Simulation summary

At the GGA-PBEsol level, the neutral point defect N_{i} in cubic Laves phase Ni2Sc (supercell of 24 atoms) shows an electronic density of states near the Fermi level (within about 0.4 eV) of 0.691 states/eV per atom.
At the GGA-PBEsol level, alpha-O2Te shows a lattice parameter along the a axis of 4.812 Å, a lattice parameter c of 7.455 Å, a crystallographic density Dx of 6.140 g/cm^3, an average distance from each atom to its closest neighbor of 1.902 Å and a shortest nearest-neighbor distance of 1.902 Å. Experiment gives it a = 4.79 Å (α (paratellurite), single crystal) and a density of 5.9 g/cm³ (paratellurite, single crystal, 293 K).
At the GGA-PBEsol level, the point defect N_{C} (next to 3 Nb and 3 Ti) in Al2C2Nb3Ti [P3m1, #156] (1 out of 8) shows an electronic density of states near the Fermi level (within about 0.4 eV) of 0.383 states/eV per atom.
According to MACE-MPA-0 (machine-learned potential), the neutral point defect Va_{Ge} (site 2 of 2) in C2GePb [P3m1, #156] (relative to the pure elements, supercell of 32 atoms) has a formation energy of 3.33 eV.
At the GGA-PBEsol level, a (11-20) slab of Ag2AlCu2 [R3m, #160] (thickness t = 8.4 Å) shows a WF of 4.39 eV.
At the GGA-PBE level, the neutral point defect C_{P} in BCNb4P2 [P-3m1, #164] (supercell of 32 atoms) shows an electronic density of states near the Fermi level (within about 0.4 eV) of 0.262 states/eV per atom.
At the GGA-PBEsol level, the (11-20) surface of Bi3Se2S [P-3m1] (6.8 Å film) (remark: doubtful) shows an electronic density of states near the Fermi level (within about 0.2 eV) of 0.568 states/eV per atom.
According to vdW-DF-cx, the (100) surface of stishovite (SiO2) [P42/mnm] (10.5 Å film) (remark: doubtful: it includes the strain energy of another functional's geometry) has a γ_surf of 1.57 J/m2. Experimentally, SiO2 (amorphous) has a mean surface energy of 0.27 J/m² (surface enthalpy).
At the GGA-PBE level, the neutral point defect Va_{O} (site 4 of 4) in NbO8TaY2 [C2, #5] (relative to the pure elements, supercell of 24 atoms) shows a formation energy of 6.25 eV.
According to GGA-PBEsol, the point defect Sb_{Si} (site 2 of 2) in HfO8Si2Sn [I-4m2, #119] (1 out of 6) has a lattice parameter along the a axis of 6.553 Å, a lattice parameter c of 6.155 Å, an average bond length at the dopant site (4 nearest neighbors) of 1.964 Å and a volume change per atom of 2.710 %.
At the MACE-MPA-0+D3(BJ) (machine-learned potential) level, Bi substituting for Te (3-fold site) in Te6O11Br2 [Cmcm] (1 in 12) shows a substitution energy E_sub of -0.53 eV.
At the HSE06@PBE level, a (110) slab of ordered Ge0.5Si0.5O2 [C2221, #20] (thickness t = 15.2 Å) shows a calculated minimum direct energy gap of 6.036 eV.
At the GGA-PBE level, ordered Ga0.8Al0.2Sb [R3m, #160] shows an atomic volume of 30.1 Å³ per atom.
At the GGA-PBEsol level, the neutral point defect Va_{N} in B1 HfN (in the hafnium-rich limit, using a cell of 32 atoms) shows a formation energy of -0.38 eV.
According to GGA-PBE, the point defect Zr_{Ti} in corundum-type O3Ti2 (doped with 6.25% zirconium) has a lattice parameter along the a axis of 5.131 Å, a lattice parameter c of 14.10 Å, an average bond length at the dopant site (6 nearest neighbors) of 2.128 Å and a volume change per atom of 1.566 %.
According to MACE-MPA-0 (machine-learned potential), the (010) surface of PtPdSi2 [Pmc21] (11.9 Å film) has a γ_surf of 1.75 J/m2.
At the GGA-PBEsol level, the point defect N_{O} (site 4 of 4) in C3GeO8 [C2, #5] (doped with 12.5% nitrogen) shows a total magnetization of the cell of 1 μB and a max. atomic spin moment ms of 0.435 μB.
At the DFT-LDA level, the (110) surface of BN [F-43m] (6.4 Å film) (remark: doubtful: it includes the strain energy of another functional's geometry) shows a γ_surf of 3.46 J/m2.
According to r²SCAN, Al3BGaN8Sc3 [Pm, #6] has a hole conductivity effective mass (directional harmonic mean) of 1.521 m_e.
At the DFT-LDA level, a (110) slab of rock-salt CHf (thickness t = 4.8 Å) shows a γ_surf of 4.19 J/m2. Experiment gives CHf (phase not stated) a mean surface energy of 1.825 J/m² (1773 K, multiphase equilibrium).
At the r²SCAN level, a (001) slab of B1 AgCl (thickness t = 11.2 Å) (remark: doubtful: it includes the strain energy of another functional's geometry) shows a γ_surf of 0.24 J/m2.
At the PET-OMAD-S (machine-learned potential) level, GeSc2SeTe2S [Imm2] shows a maximum phonon frequency at Γ (simulation cell) of 260.3 cm^-1.
According to r²SCAN, the neutral point defect Va_{Al} (10-fold site) in Al4CuRu [R-3m, #166] (supercell of 24 atoms) has an average outward breathing displacement of the defect's nearest neighbours of -0.049 Å and a largest host-atom relaxation distance of 0.241 Å.
At the GGA-PBE level, ordered Al0.75In1.25O3 [P1, #1] shows a conduction-band effective mass of 0.21 m_e.